Computed values

r2SCAN+rVV10 shifted to the HSE06 gap run on tetragonal tetrathallium mercury hexaiodide (space group P4/mnc, tetragonal) finished: theoretical E_onset − Eg = 0.50 eV, direct absorption onset at α = 10 μm⁻¹ = 2.89 eV, direct absorption coefficient at 589 nm = 0.18 per μm, η_max of an ideal 0.5 μm thick solar cell (direct transitions only) = 13.3 %